Compound  Symmetry  System  Functional  Remark  Result
Li6SbBi  R-3m, rhombohedral  Mg replacing Li (next to 1 Bi, 10 Li and 3 Sb), under -0.5% of biaxial strain in the (0001) plane ({111} on the underlying cubic axes), 1 in 24  vdW-DF  doubtful  net spin moment of the cell 0.025 μB; largest spin moment on one atom 0.002 μB
diarsenic trisulfide (As2S3)  P-1, triclinic  freestanding sheet, 2 layers  LDA  -  electron affinity 3.60 eV
(0001) CaMg2Bi2 surface  P-3m1, trigonal  7.6 Å film  PBEsol+D3(BJ)  -  theoretical band gap 0.74 eV
InAlN2  Pm, monoclinic  -  GGA-PBE  -  density 5.342 g/cm³; mean distance to the nearest neighbour 1.978 Å; lattice constant a 5.821 Å; lattice constant b 3.334 Å; lattice constant c 10.88 Å; β of the conventional cell 90.25 °
(100) Au2InSb surface  P2_1/m, monoclinic  11.2 Å film  PBE+D3(BJ)  -  work function 4.51 eV
HgInGaSe4  C2, monoclinic  -  GGA-PBEsol  -  hole mass (harmonic mean over directions) 0.183 m_e; energy of mixing from HgIn2Se4 and HgGa2Se4 in the I-4 structure -3.534 meV/atom
MgInAlO4  R3m, rhombohedral  Hg replacing Al, 1 in 4  r²SCAN  -  theoretical widest gap near the Fermi level 1.495 eV; theoretical gap between filled and empty levels 0.000 eV
(11-20) Al2PAs surface  R3m, rhombohedral  9.9 Å film  r²SCAN  doubtful: it includes the strain energy of another functional's geometry  surface energy 0.94 J/m²
zircon (ZrSiO4)  -  (110)-oriented surface, 9.3 Å film  GGA-PBE  -  electron affinity 3.36 eV
(0001) ScAu3 surface  P6_3/mmc, hexagonal  9.6 Å film  r²SCAN  doubtful  density of states within about 0.2 eV of the Fermi level 0.629 states/eV per atom
Ga5P2As3  R3m, rhombohedral  -  SevenNet-0+D3(BJ) (machine-learned potential)  -  volume 21.7 Å³ per atom
Li4TiO4  Cmcm  V substituting for Ti, 1 in 4  GGA-PBE  -  lattice constant a 7.977 Å; lattice constant b 7.395 Å; lattice constant c 6.177 Å; mean distance from the doped site to its 4 nearest neighbours 1.815 Å; change in volume per atom -0.481 %
HfTiSi3Ge  Cm  neutral Si vacancy (next to 1 Ge, 1 Si and 4 Ti), 24-atom cell, from the pure elements  GGA-PBEsol  -  formation energy 0.93 eV
SnGe3S2Se2  Pm, monoclinic  freestanding sheet, 1 layer  LDA  doubtful  electron affinity 3.79 eV
(100) GaAlTeO6 surface  P-42_1m, tetragonal  4.6 Å film  GGA-PBE  -  mean distance to the nearest neighbour 1.822 Å; distance between the film's outermost nuclei 4.409 Å; shortest distance between two atoms 1.728 Å
(100) MoPtNi surface  Imm2, orthorhombic  6.7 Å film  PET-OMat-S (machine-learned potential)  -  surface energy 2.51 J/m²